AlHCl2 surface species on a NiAl(100) slab with aluminum termination
functional: optB88-vdW//rev-vdW-DF2
remark: the same calculation in rev-vdW-DF2 missed its lab check on binding energies
adsorption Gibbs free energy ΔG_ads(T, p) at T = 200 °C and p = 10 Pa, harmonic approximation: -1.34 eV
adsorption Gibbs free energy ΔG_ads(T, p) at T = 300 °C and p = 10 Pa, harmonic approximation: -1.09 eV
adsorption Gibbs free energy ΔG_ads(T, p) at T = 400 °C and p = 10 Pa, harmonic approximation: -0.83 eV